Calculated properties

gas-phase reaction SnH3(NHMe) → SnH4 + HN=CH2 | ωB97M(2)//PBE0-D3(BJ) (remark: not checked against measurements) | enthalpy change of the reaction at 298 K 92.7 kJ mol⁻¹